crystal	space group	case	method	mean outward shift of the defect site's first shell of neighbours [Å]	largest shift of a host atom [Å]
La8SiSb5	I-4	point defect V_La^{×} (3-fold site), 28 atoms per supercell	r2SCAN	0.183	0.364
InMn4Nb	F-43m	point defect V_In^{×}, 24 atoms per supercell	r2SCAN	0.002	0.047
ZrNbTi6Si8	P2/m	neutral Ti vacancy (site 1 of 4), 32-atom cell	r2SCAN	-0.048	0.220
VW3S4Se4	P3m1	point defect v_S^{×} (site 2 of 4), 36 atoms per supercell	r²SCAN+D3(BJ)	0.438	1.699
GaPd2Sc2	Immm	point defect V_Pd^{×}, 30 atoms per supercell	r2SCAN	-0.047	0.318
BiMg2Na3O6	C2/m	point defect Bi_Mg^{×}, 36 atoms per supercell	r2SCAN	0.165	0.226
Cr6ZrP4	P-6m2	point defect Zr_Cr^{×} (11-fold site), 33 atoms per supercell	r2SCAN	0.081	0.171
VNbMo2O10	P4mm	neutral Mo vacancy, 28-atom cell	r2SCAN	0.170	0.335